Computed values

[r²SCAN+rVV10] bare amorphous InGaZnO₄ substrate, C atom (in C6H15O3Si; bonded to 3 H and C; one of 3 alike) of reacted Si(OEt)4 (split into C6H15O3Si (on O and Zn) and C2H5O (on Zn)), areal coverage of 0.86 per square nanometer (remark: one small patch, and a learned potential made the glass; other products may be lower): bond length C-H = 1.09 Å, bond length C-C = 1.51 Å, height above the adsorbate-free surface's top heavy atom = 0.8 Å
[transition-state theory on optB88-vdW//r²SCAN+rVV10] clean ruthenium (0001) surface, reaction [C4H7O]* + Ru(chd)(CO)3 → [C4H7O]Ru(chd)(CO)2* + CO (Ru(chd)(CO)3 = tricarbonyl(1,3-cyclohexadiene)ruthenium) at a full inhibitor layer of butanal (bound by butanal → C4H7O* + ½ H2; 3.8 per nm²), A = 1.57 nm², P = 10 Pa (remark: not checked against measurements; an unconfirmed saddle; with estimated vibrations): log10 of the rate constant of the reaction from the adsorbed state in s⁻¹ (250 °C) = -13.2
[r²SCAN molecular dynamics] rearranged form of amorphous SiO2 with F, one impact of a neutral 5 eV F atom, incident along the normal, aimed at a point 0.1 Å from the highest Si atom, on a line that passes 0.89 Å from F 0.8 Å above the top and 0.10 Å from Si 0.4 Å below the top, slab at 0 K, depths below the host's highest atom, negative above it (remark: one trajectory, not a mean; a learned potential made the glass): kinetic energy of the projectile (at 71.3 fs) = 0.11 eV, kinetic energy of the projectile (at 106.9 fs) = 0.36 eV, kinetic energy of the projectile (at 145.9 fs) = 0.17 eV, kinetic energy of the projectile (at 184.9 fs) = 0.32 eV, kinetic energy of the projectile (at 223.9 fs) = 0.06 eV
[r²SCAN+rVV10] single Ru adatom on a pseudomorphic Ru monolayer on Mo(110) (remark: the added element's arrangement is assumed): distance to the nearest Ru atom (at the easiest hop's saddle) = 2.35 Å, height above the clean surface's outermost atom (at the easiest hop's saddle) = 0.24 Å, Bader charge (at the easiest hop's saddle) = -0.30 e, magnitude of its Hirshfeld spin moment (at the easiest hop's saddle) = 0.00 μB